Simulation summary

Crystal & System & Method & Remark & Co-adsorption energy of both molecules before reaction (negative if bound) [eV] & Reaction energy (from the separated reactants to the separated products) [eV] \\
\hline
(0001)-oriented β-Si$_{3}$N$_{4}$ covered by OH and NH species at respective areal densities of 6.0 and 6.0 per nm² & etch step (*N)2(*NH)Si(OH) + HF(g) + H2O(g) → (*N)2(*NH)SiF + H2O(g) + H2O(g) (HF replacing OH, with H2O as the proton's relay), computational cell spanning 1.50 nm² in the surface plane & HSE06-D3(BJ)//r²SCAN+rVV10 & not checked against measurements; the surface is metastable, as it has a lower form & -1.17 & -0.26 \\